DFT results

PBEsol gives the solute W on the (0001) surface of Ru [P63/mmc] (unreconstructed, with the A step (close-packed, with a square microfacet), on the vicinal (01-19) surface with terraces 10.5 Å wide on average, between A and B steps in turn, one W per 8.1 Å of step, with W attached to the step as an adatom) a Δz above the unrelaxed step-edge atoms of -0.24 Å, an in-plane offset Δx from the unrelaxed step edge in the step-down direction of 2.18 Å and a shortest W-Ru interatomic distance of 2.40 Å.